Computed values

[DFT-r2SCAN] amorphous InGaZnO4 of low density (5.24 g/cm³), Ga atom (bonded to 4 O; 3.87 Å from the defect) at an O vacancy holding one H (charge +1; as H on metal; the missing O was bonded to 2 Ga and 1 Zn; nearest metals Ga at 1.8 Å, Ga at 2.1 Å, Zn at 2.7 Å, In at 3.6 Å and In at 3.9 Å) (remark: not checked against measurements; a learned potential made the glass; without the cell's charged background, about 0.2 eV higher per unit of positive charge; with the core hole its sign may differ): initial-state Ga 1s binding-energy shift (relative to its element's mean in the defect-free film) = 0.29 eV, initial-state Ga 1s binding-energy shift (relative to the same atom without the defect) = 0.03 eV